AlFeCr₂(110) in F4̄3m, slab thickness = 4.0 Å by optB86b-vdW (remark: doubtful: it includes the strain energy of another functional's geometry) → surface energy 2.4 J/m2
Pt₂Co₅(001) in C2/m, slab thickness = 11.4 Å by MACE-MPA-0 (machine-learned potential) → surface energy 2.2 J/m2
RuK₂Br₆(001) in C2/m, slab thickness = 11.8 Å by r²SCAN → surface energy 0.1 J/m2
ZrAuGa in Pnma, (001) surface, 11.8 Å film by PBEsol → surface energy 2.1 J/m2
RuAsSe in P21/c, (001) surface, 8.5 Å film by PBEsol → surface energy 1.0 J/m2
ordered Mg₀.₅Cd₀.₂₅Zn₀.₂₅O(010) in Cm, slab thickness = 8.3 Å by LDA (remark: doubtful: it includes the strain energy of another functional's geometry) → surface energy 1.4 J/m2
SnNi₂Ce₂(010) in Immm, slab thickness = 5.8 Å by PBEsol → surface energy 1.3 J/m2
GaNiV(101̄0) in P6₃/mmc, slab thickness = 10.7 Å by r2SCAN+SOC (remark: doubtful: it includes the strain energy of another functional's geometry) → surface energy 2.1 J/m2
Zn₅Ti₂Si(100) in Pbam, slab thickness = 13.7 Å by MACE-MPA-0 (machine-learned potential) → surface energy 1.7 J/m2
MnFrBr₃(101̄0) in P6₃/mmc, slab thickness = 6.6 Å by r²SCAN (remark: not the ground state) → surface energy 0.1 J/m2
ZrTe₂ (zirconium ditelluride) in C2/m, (110)-oriented surface, slab thickness = 10.7 Å by HSE06 (remark: doubtful: it includes the strain energy of another functional's geometry) → surface energy 0.6 J/m2
HgPdCs₂Cl₆(100) in I4/mmm, slab thickness = 11.1 Å by r2SCAN+SOC (remark: doubtful: it includes the strain energy of another functional's geometry) → surface energy 0.2 J/m2
Mo₄Ta₃(0001) in R3̄m, slab thickness = 13.0 Å by HISS (remark: doubtful: it includes the strain energy of another functional's geometry) → surface energy 4.1 J/m2
ordered Hf₀.₅Zr₀.₅NbN₂(112̄0) in P3m1, slab thickness = 7.6 Å by r2SCAN+D3(BJ)-ATM → surface energy 2.8 J/m2
GaZnIr(101̄0) in P6̄2m, slab thickness = 14.4 Å by PBEsol → surface energy 1.6 J/m2
ordered NbNiGe₀.₅Si₀.₅(110) in Pmc2₁, slab thickness = 9.8 Å by HSE06 (remark: doubtful: it includes the strain energy of another functional's geometry) → surface energy 2.7 J/m2
AlAuMgCa(001) in C2/m, slab thickness = 22.7 Å by r²SCAN → surface energy 1.0 J/m2
Na4GaI5 in C2/m, (110) surface, 8.6 Å film by PBEsol → surface energy 0.2 J/m2
AlAu₂(001) in Pnma, slab thickness = 17.7 Å by MS-B86bl (remark: doubtful: it includes the strain energy of another functional's geometry) → surface energy 1.3 J/m2
Ru₅Zr₄Y(101) in P4/mmm, slab thickness = 9.6 Å by HISS (remark: doubtful: it includes the strain energy of another functional's geometry) → surface energy 2.7 J/m2
Al₅Zn₂Ba(100) in Immm, slab thickness = 8.5 Å by PET-MAD-S 1.6 (machine-learned potential) → surface energy 0.7 J/m2
Ni₈Pt(110) in I4/mmm, slab thickness = 10.6 Å by SevenNet-l3i5 (machine-learned potential) → surface energy 2.4 J/m2
Ga-III in I4/mmm, (110) surface, 10.0 Å film by MACE-MPA-0 (machine-learned potential) → surface energy 0.5 J/m2; vs experiment: Ga (Cmce): mean surface energy 0.77 J/m² (293 K)
TaPt4 in I4/m, (110) surface, 13.3 Å film by HSE06 (remark: doubtful: it includes the strain energy of another functional's geometry) → surface energy 2.2 J/m2